Simulation summary

hcp Co, (10-10)-oriented surface, 12.8 Å film
functional: PBE
remark: doubtful: it includes the strain energy of another functional's geometry
surface energy γ: 2.25 J m⁻²
observed: Co (β (HCP), P63/mmc): mean surface energy 2.1 J/m²

wurtzite MgTe, (11-20)-oriented surface, 6.9 Å film
functional: LDA
remark: doubtful: it includes the strain energy of another functional's geometry
surface energy γ: 0.45 J m⁻²

rhombohedral WSiC2 in R3m, #160, (11-20)-oriented surface, 7.8 Å film
functional: PBE
surface energy γ: 1.91 J m⁻²

GaVC2 in P63mc, (11-20) surface, 6.6 Å film
functional: revPBE
remark: doubtful: it includes the strain energy of another functional's geometry
surface energy γ: 1.63 J m⁻²

B20 RuSi, (001)-oriented surface, 9.4 Å film
functional: MACE-MPA-0 (machine-learned potential)
surface energy γ: 2.05 J m⁻²

monoclinic InGaAlN3 in P21, #4, (100)-oriented surface, 14.7 Å film
functional: PBEsol
surface energy γ: 1.72 J m⁻²

tetragonal K4OI2 in I4/mmm, #139, (100)-oriented surface, 5.4 Å film
functional: PBE+D3(BJ)
remark: doubtful: it includes the strain energy of another functional's geometry
surface energy γ: 0.29 J m⁻²

Pb5S2Se3 in I4/mmm, (100) surface, 6.4 Å film
functional: PBEsol
surface energy γ: 0.59 J m⁻²

hexagonal Li2AgP in P63/mmc, #194, (0001)-oriented surface, 3.8 Å film
functional: PBE
surface energy γ: 0.46 J m⁻²

monoclinic Sn2Si3CGe4 in Cm, #8, (010)-oriented surface, 7.8 Å film
functional: PBE
surface energy γ: 0.61 J m⁻²

orthorhombic WMo2 in Fmmm, #69, (001)-oriented surface, 20.0 Å film
functional: WC
remark: doubtful: it includes the strain energy of another functional's geometry
surface energy γ: 3.10 J m⁻²

ilmenite-type MgSnO3, (11-20)-oriented surface, 7.9 Å film
functional: PBE+D3
remark: doubtful: it includes the strain energy of another functional's geometry
surface energy γ: 1.91 J m⁻²

trigonal Mg2CdZnO4 in P3m1, #156, (11-20)-oriented surface, 4.9 Å film
functional: LDA
surface energy γ: 1.29 J m⁻²

cubic ZnTe in F-43m, #216, (110)-oriented surface, 13.1 Å film
functional: PBEsol
remark: doubtful: it includes the strain energy of another functional's geometry
surface energy γ: 0.34 J m⁻²
observed: surface energy 0.56 J/m² ((110) face, fracture energy, fracture experiments)

B2 ScCd, (110)-oriented surface, 12.3 Å film
functional: PBEsol
surface energy γ: 1.28 J m⁻²

rhombohedral Ba4HgCdSn2 in R-3m, #166, (10-10)-oriented surface, 3.5 Å film
functional: r2SCAN+rVV10
surface energy γ: 0.61 J m⁻²

CrB-type VB in Cmcm, #63, (001)-oriented surface, 7.4 Å film
functional: PW91
remark: doubtful: it includes the strain energy of another functional's geometry
surface energy γ: 3.82 J m⁻²

trigonal LaYO3 in P3m1, #156, (11-20)-oriented surface, 5.7 Å film
functional: optB88-vdW
remark: doubtful: it includes the strain energy of another functional's geometry
surface energy γ: 1.47 J m⁻²

hexagonal NaBaP in P-62m, #189, (10-10)-oriented surface, 6.8 Å film
functional: PBEsol
surface energy γ: 0.64 J m⁻²

orthorhombic ScVGe2 in Pmn21, #31, (100)-oriented surface, 3.7 Å film
functional: LDA
remark: doubtful: it includes the strain energy of another functional's geometry
surface energy γ: 1.70 J m⁻²

orthorhombic FeNi3B2 in Fmm2, #42, (110)-oriented surface, 5.4 Å film
functional: PBEsol
remark: not the ground state
surface energy γ: 2.80 J m⁻²

trigonal PdNiBi2 in P-3m1, #164, (10-10)-oriented surface, 11.0 Å film
functional: PET-OMat-S (machine-learned potential)
surface energy γ: 0.66 J m⁻²

cubic MgZr3 in Pm-3m, #221, (111)-oriented surface, 10.2 Å film
functional: PET-OMat-S (machine-learned potential)
surface energy γ: 1.35 J m⁻²

orthorhombic W2GeSi3 in Amm2, #38, (010)-oriented surface, 6.9 Å film
functional: PET-MAD-S 1.6 (machine-learned potential)
surface energy γ: 2.04 J m⁻²

orthorhombic BaAg2SnSe4 in I222, #23, (010)-oriented surface, 7.7 Å film
functional: r2SCAN+rVV10
remark: doubtful: it includes the strain energy of another functional's geometry
surface energy γ: 0.37 J m⁻²

β-Bi2O3, (001)-oriented surface, 11.1 Å film
functional: PET-OMAD-S (machine-learned potential)
surface energy γ: 0.58 J m⁻²

BaSeS in Cc, (010) surface, 4.9 Å film
functional: PBE+D3
remark: doubtful: it includes the strain energy of another functional's geometry
surface energy γ: 0.48 J m⁻²

tetragonal YAg2 in I4/mmm, #139, (100)-oriented surface, 5.4 Å film
functional: PET-OMat-S (machine-learned potential)
surface energy γ: 1.18 J m⁻²

orthorhombic Mn2GaAl in Pmmm, #47, (110)-oriented surface, 8.7 Å film
functional: PBE
surface energy γ: 1.52 J m⁻²

Mg3Zn2O5 in Immm, (010) surface, 8.6 Å film
functional: SevenNet-0+D3(BJ) (machine-learned potential)
surface energy γ: 1.18 J m⁻²

rutile VO2, (100)-oriented surface, 9.1 Å film
functional: RPBE
remark: doubtful: it includes the strain energy of another functional's geometry
surface energy γ: 0.28 J m⁻²

ZrNiSn half-Heusler, (110)-oriented surface, 10.7 Å film
functional: PBE
remark: doubtful: it includes the strain energy of another functional's geometry
surface energy γ: 1.86 J m⁻²